r2SCAN+rVV10 gives an F atom (bonded to Si of the surface) of reacted TaF5 (split into F4Ta (on Si) and F (on Si)) on bare NiSi(010), in the setting Pnma, whose b is the shortest axis (coverage 0.89 per nm²) (remark: the thin slab distorts; the surface is metastable, as it has a lower form; other products may be lower) an interatomic distance of the F-Si bond (adsorbate to substrate) of 1.62 angstrom and a height h above the top non-H atom of the adsorbate-free slab of 1.6 angstrom.
r2SCAN meta-GGA gives the F_O-P_Si associate in sinoite (disilicon dinitride oxide) (q = -2, point group C1) a F-Si bond distance at the defect site of 1.579 angstrom and a net spin magnetic moment of 0 μB.
r2SCAN+rVV10 gives an F atom (bonded to Si of the surface) of reacted XeF2 (split into Xe (with no bond to the surface), CH3F (with CH3 from the slab, with no bond to the surface) and F (on Si)) on silicon (111) surface with one CH3 bonded to every outermost atom (surface concentration Γ = 0.87 nm⁻²) (remark: other products may be lower) an interatomic distance of the F-Si bond (adsorbate to substrate) of 1.64 angstrom and a height h above the top non-H atom of the adsorbate-free slab of -0.4 angstrom.